Simulation summary

Formula  Space group  System  Functional  Result
As2Ge2Te5  P-3m1  +2.4% biaxial strain parallel to (0001), zero out-of-plane strain  rev-vdW-DF2  E(ε) − E(0) 11.27 meV per atom; mean biaxial stress (tension positive) 2.493 GPa
BaHf2O6Sn  Pmm2  -0.8% (001) biaxial strain  GLLB-SC  average electron effective mass 0.89 mₑ